| Crystal | Space group | Case | Method | Remark | Result |
|---|---|---|---|---|---|
| GaAs | F-43m | ordered alloy with tellurium at a site fraction x = 1/8 on the arsenic sublattice, cell formula Ga<sub>8</sub>As<sub>7</sub>Te, SG F-43m, charge 0, tensile axis [111], other σ<sub>ij</sub> = 0 | RPBE | - | true stress σ at a tensile strain of 1% 0.48 GPa; true stress σ at a tensile strain of 2.5% 1.64 GPa; true stress σ at a tensile strain of 5% 3.50 GPa; true stress σ at a tensile strain of 7.5% 5.17 GPa; true stress σ at a tensile strain of 10% 6.52 GPa; true stress σ at a tensile strain of 12.5% 7.41 GPa |
| formation of CH<sub>3</sub>Si(CH<sub>3</sub>)<sub>2</sub>SiHCl<sub>2</sub> from SiH(CH<sub>3</sub>)<sub>3</sub> and SiCl<sub>2</sub> via gas-phase insertion | - | - | ωB97X-D3(BJ) | - | Si···H distance for the cleaved bond in the product 3.30 Å; residual Si···H Mayer bond order in the product after cleavage of that bond 0.00; Si-Si distance (new bond in the product) 2.32 Å; Si-Si Mayer bond order (new bond in the product) 0.89; length of the new silicon–hydrogen bond in the reaction product 1.48 Å; Mayer bond order of the new Si-H bond in the product 0.94 |
| the reaction Rh(EtCp)(chd)* → Rh(cyclo[CH2CHCHCHCHCH])(EtCp)* + H* on Rh(100) | - | chd: 1,3-cyclohexadiene | harmonic transition-state theory on RPBE//rev-vdW-DF2 | an adsorbate's ring lies on the surface, and has nearly left its metal; a lower path, on which other bonds change too, may exist | log10 of the reverse rate coefficient in s⁻¹ per surface site at 300 °C, for unit coverages of the reacting species -12.0 |
| C dangling bond (backed by three Si, a C adatom over a second-layer C) with added F near the interface of SiO2 on the polar faces of 4H-SiC (model 2) | - | d = 0.4 Å into a-SiO<sub>2</sub> from interface 1, 4H-SiC(0001) Si face / a-SiO<sub>2</sub> | DFT (r2SCAN) | one site in one model; the site was built around H, so may be tight; a lower structure may be missing; not checked against measurements | fluorine binding energy (> 0 if bound) relative to the interstitial 7.2 Å within 4H-SiC, E<sub>F</sub> at the VBM of 4H-SiC 2.98 eV; binding energy of F (positive for bound) referenced to the F interstitial 7.2 Å deep in 4H-SiC, E<sub>F</sub> at midgap of 4H-SiC 4.04 eV; energy to release F into an interstitial site 7.2 Å into 4H-SiC, Fermi level at the 4H-SiC conduction-band minimum 3.49 eV |